First-principles data

Compound; System; Theory; Closest Cl···Cl contact between the adsorbed molecule and the surface [Å]
Cl-passivated Si(100)-2×1 with each dimer atom bonded to one Cl; MoCl5 adsorbed, 1.18 nm² cell; r²SCAN+rVV10; 3.60